- ScMgBiSb (P4/nmm): PET-OMat-S (machine-learned potential) lowest Γ-point phonon frequency excluding acoustic modes (imaginary reported as negative) 48.83 cm^-1
- Ca₃ReH₇ (P6₃/mmc): PET-OMat-S (machine-learned potential) lowest Γ-point phonon frequency excluding acoustic modes (imaginary reported as negative) -105.4 cm^-1
- Ni2SSe (P3m1): SevenNet-0 (machine-learned potential) lowest Γ-point phonon frequency excluding acoustic modes (imaginary reported as negative) 48.69 cm^-1
- ZrN (P6₃/mmc), same cell size and shape as NbN: PBE lowest Γ-point phonon frequency excluding acoustic modes (imaginary reported as negative) 208.0 cm^-1
- InAlN₂ (P6̄m2): MACE-MPA-0 (machine-learned potential) lowest Γ-point phonon frequency excluding acoustic modes (imaginary reported as negative) -321.0 cm^-1
- In₂GaB₂Sb₅ (Imm2): MACE-MPA-0 (machine-learned potential) lowest Γ-point phonon frequency excluding acoustic modes (imaginary reported as negative) 38.10 cm^-1
- TaNbC₂ (R3̄m): PBE lowest Γ-point phonon frequency excluding acoustic modes (imaginary reported as negative) 95.66 cm^-1
- MgCdNF (P3m1): SevenNet-0 (machine-learned potential) lowest Γ-point phonon frequency excluding acoustic modes (imaginary reported as negative) 56.27 cm^-1